HSE06 predicts that tetragonal CaBeS2 [I-42d] has a volume of 18.9 Å³/atom.